First-principles data

SCAN predicts that LaScBr4Cl2 (Pm) (-0.75% uniaxial strain along [001]) (remark: doubtful: the cell may not be fully relaxed) has an effective mass of electrons of 2.18 mₑ.
GGA-PBE predicts that In2 N5 Sc2 Y1 (R-3m) has an effective mass of electrons of 0.59 mₑ.